First-principles data

formula & method & result \\
\hline
P42/mnm RuO2(100) on R-3m Bi2Te3(0001) & r2SCAN+rVV10 & shortest distance across 2.99 Å; interface dipole 0.613 eV \\
fcc gold (111)/fergusonite gadolinium niobate (22$\bar{1}$), fit 3 & r2SCAN+rVV10 & shortest distance across 2.17 Å; interface dipole 0.359 eV \\
1T'-MoTe$_{2}$ (001)/hexagonal lanthanum bromide (10$\bar{1}$1) & r2SCAN+rVV10 & shortest distance across 3.68 Å; interface dipole -0.0336 eV \\
rutile iridium oxide (110)/silica (001) (P4$_{1}$2$_{1}$2) & r2SCAN+rVV10 & shortest distance across 1.66 Å \\
fcc lead (111)/hexagonal molybdenum disulfide (0001) & r2SCAN+rVV10 & shortest distance across 3.25 Å; interface dipole -0.768 eV \\
bcc molybdenum (110)/tetragonal zinc phosphide (100), fit 2 & r2SCAN+rVV10 & shortest distance across 2.44 Å; interface dipole -0.264 eV \\
hexagonal tungsten mononitride (10$\bar{1}$0)/zircon-type zirconium silicate (110) & r2SCAN+rVV10 & shortest distance across 1.83 Å; interface dipole 0.296 eV \\
fcc aluminum (111)/β-Mg$_{2}$V$_{2}$O$_{7}$ (010) & r2SCAN+rVV10 & shortest distance across 1.82 Å; interface dipole -0.788 eV \\
rock-salt sodium iodide (110)/rhombohedral BiAlO$_{3}$ (11$\bar{2}$0) & r2SCAN+rVV10 & shortest distance across 2.27 Å \\
monoclinic tantalum diarsenide (20$\bar{1}$)/rhombohedral SrNiF$_{6}$ (10$\bar{1}$0) & r2SCAN+rVV10 & shortest distance across 1.79 Å; interface dipole -2.26 eV \\
bcc molybdenum (110)/cubic argon (111), fit 2 & r2SCAN+rVV10 & shortest distance across 3.94 Å; interface dipole 0.394 eV \\
cubic TiRu (100)/hexagonal cadmium sulfide (11$\bar{2}$0) & r2SCAN+rVV10 & shortest distance across 2.39 Å; interface dipole -0.883 eV \\
P-31c Ti3O(0001) on Pm-3m CsBr(100) & r2SCAN+rVV10 & shortest distance across 2.56 Å; interface dipole 1.18 eV \\
Pm-3m RuAl(100) on C2/m Y2Si2O7(010) & r2SCAN+rVV10 & shortest distance across 2.07 Å; interface dipole 1.95 eV \\
δ-NbN (100)/perovskite yttrium scandate (001) & r2SCAN+rVV10 & shortest distance across 2.05 Å; interface dipole 0.372 eV \\
trigonal Sb$_{2}$Te (0001)/γ-Bi$_{2}$MoO$_{6}$ (100) & r2SCAN+rVV10 & shortest distance across 2.08 Å; interface dipole -0.490 eV \\